First-principles data

SiO2 on the polar faces of 4H-SiC (model 3), C dangling bond (backed by three Si) with added F (charge 0; at the interface at the C face (000-1) of 4H-SiC; nearest its centre are C at 0.7 Å, F at 0.7 Å and Si at 2.2 Å) in a stack by PBEsol on HSE06 geometries (remark: atoms' shifts narrowly missed their lab check; one small model of the interface) => change in initial-state C 1s binding energy caused by the defect at one atom 0.7 Å from its centre 1.75 eV, mean initial-state Si 2p core-level shift (CLS) in binding energy due to the defect for 2 atoms at 2.2 Å from its centre -0.01 eV, change in initial-state Si 2p binding energy caused by the defect at one atom 2.3 Å from its centre -0.01 eV, change in initial-state O 1s binding energy caused by the defect at one atom 3.0 Å from its centre -0.13 eV, change in initial-state O 1s binding energy caused by the defect at one atom 3.1 Å from its centre -0.09 eV, change in initial-state C 1s binding energy caused by the defect at one atom 3.1 Å from its centre 0.05 eV